Calculated properties

With DFT-r2SCAN, we obtain for BeZnPb₂As₄ [I-4] a shear modulus of 34 GPa and a Young's modulus E of 84 GPa.
Calculations on Y6Ga2Al [Immm] with DFT-r2SCAN yield a shear modulus of 40 GPa and a Young's modulus E of 98 GPa.
With DFT-r2SCAN, we obtain for Sc₂NiGaSi₅ [Amm2] a shear modulus of 66 GPa and a Young's modulus E of 162 GPa.
Calculations on Zr₃TaN₂ [P4/nmm] with DFT-r2SCAN yield a shear modulus of 98 GPa and a Young's modulus E of 252 GPa.
With DFT-r2SCAN, we obtain for CdIn₅S₈ [F-43m] a shear modulus of 15 GPa and a Young's modulus E of 43 GPa.
With DFT-PBEsol, we obtain for La₂Cu₂Tl [Cmmm] a shear modulus of 22 GPa and a Young's modulus E of 58 GPa.
With DFT-r2SCAN, we obtain for ThRh₅As₂ [Immm] a shear modulus of 83 GPa and a Young's modulus E of 217 GPa.
With DFT-r2SCAN, we obtain for Sb₂O(SO₄)(TeO₃) [P-1] a shear modulus of 19 GPa and a Young's modulus E of 48 GPa.
Calculations on Pt₂SnBi₃ [Pm] with r²SCAN+rVV10 yield a shear modulus of 35 GPa and a Young's modulus E of 95 GPa.
Calculations on scheelite-type silver pertechnetate [I4₁/a] with DFT-r2SCAN yield a shear modulus of 14 GPa and a Young's modulus E of 37 GPa.
With r²SCAN+rVV10, we obtain for TaRhSn [F-43m] a shear modulus of 78 GPa and a Young's modulus E of 205 GPa.
With r²SCAN+rVV10, we obtain for Na2AsTe3 [P21/c] a shear modulus of 5 GPa and a Young's modulus E of 14 GPa.
With DFT-r2SCAN, we obtain for LuCuS2 [P3m1] a shear modulus of 40 GPa and a Young's modulus E of 103 GPa.
Calculations on MgZn₂S₃ [Cmc2₁] with r²SCAN+rVV10 yield a shear modulus of 28 GPa and a Young's modulus E of 75 GPa.
With r²SCAN+rVV10, we obtain for GaSb₂Te₄ [R-3m] a shear modulus of 13 GPa and a Young's modulus E of 35 GPa.
With r²SCAN+U, we obtain for CuMg14ZnO16 [Pmmm] a shear modulus of 122 GPa and a Young's modulus E of 296 GPa.
With DFT-r2SCAN, we obtain for scandium tungstate (Sc₂W₃O₁₂) [Pbcn] a shear modulus of 25 GPa and a Young's modulus E of 61 GPa.
With DFT-r2SCAN, we obtain for Ga₅As₃Te₃ [Cm] a shear modulus of 33 GPa and a Young's modulus E of 80 GPa.
With r²SCAN+rVV10, we obtain for LiSm₂GaO [P4/mmm] a shear modulus of 59 GPa and a Young's modulus E of 142 GPa.
Calculations on CsGdZnO₃ [Cmcm] with DFT-r2SCAN yield a shear modulus of 26 GPa and a Young's modulus E of 66 GPa.
With r²SCAN+rVV10, we obtain for AsSe2 [P-3m1] a shear modulus of 13 GPa and a Young's modulus E of 36 GPa.
With DFT-r2SCAN, we obtain for eta-carbide-type Ti₄Ni₂O a shear modulus of 100 GPa and a Young's modulus E of 251 GPa. Experimentally, Ti4Ni2O (phase not stated) has a Young's modulus of 261.9 GPa (reaction phase in brazed joint, nanoindentation).
Calculations on Hf2GaC [P63/mmc] with r²SCAN+rVV10 yield a shear modulus of 113 GPa and a Young's modulus E of 272 GPa.
Calculations on NaGdPd₂F₈ [I422] with DFT-r2SCAN yield a shear modulus of 32 GPa and a Young's modulus E of 83 GPa.